Computed values

Q: What does DFT-r2SCAN give for beta-pentalithium aluminate?
A: The rms displacement at 298 K (O, a) is 0.078 Å, the rms displacement at 298 K (O, b) is 0.081 Å and the rms displacement at 298 K (O, c) is 0.079 Å.

Q: What does DFT-r2SCAN give for KAl3(SO4)2(OH)6 (R-3m)?
A: The strongest infrared line is 1076 cm-1, the strongest infrared line's intensity is 4233 km/mol, the total infrared intensity is 17821 km/mol and the highest polar longitudinal frequency is 3677 cm-1.

Task: estimate the DFT-r2SCAN result for TbWB4 (Pbam) (at 600 K).
Answer: frequency below which heat is carried in 100 nm grains (50%) 106 cm-1 and frequency below which heat is carried in 100 nm grains (90%) 406 cm-1

Q: What does DFT-r2SCAN give for ThCr2Si2-type ScCo2Si2?
A: The plasma energy is 4.1 eV, the root mean square Fermi speed is 0.47 ×10⁶ m/s, the states of both spins at Fermi level is 0.40 per eV per atom, the electron phonon coupling lambda is 0.20, the transport electron phonon coupling is 0.22 and the phonon energy below which half of the transport coupling lies is 24 meV.

Task: estimate the r2SCAN+U + SOC result for electrons in Cs2NiF6 (Fm-3m) (remark: The electrons are so heavy that they may hop rather than move in bands, which the calculation assumes).
Answer: highest power factor over relaxation time (300 K) 8.5 ×10¹⁰ W/(m K² s), highest power factor over relaxation time (600 K) 6.6 ×10¹⁰ W/(m K² s) and highest power factor over relaxation time (900 K) 4.8 ×10¹⁰ W/(m K² s)

Q: What does r2SCAN + SOC give for conduction-band electrons in SbO(PO4) (No. 15)?
A: The Seebeck coefficient at 300 K (doping 1e+18 per cm³) is -434 μV/K, the Seebeck coefficient at 300 K (doping 1e+19 per cm³) is -242 μV/K, the Seebeck coefficient at 300 K (doping 1e+20 per cm³) is -85 μV/K and the Seebeck coefficient at 300 K (doping 1e+21 per cm³) is -22 μV/K.

Task: estimate the HSE06 + SOC result for conduction-band electrons in AgIn3Sb2Te2 (No. 115).
Answer: Seebeck coefficient at 300 K (doping 1e+18 per cm³) -110 μV/K and Seebeck coefficient at 300 K (doping 1e+19 per cm³) -41 μV/K

Task: estimate the DFT-r2SCAN result for IrF4 (iridium(IV) fluoride) (No. 43) (for T = 600 K).
Answer: median speed (heat carriers along the worst direction) 1.1 km/s and median lifetime (heat carriers along the worst direction) 10 ps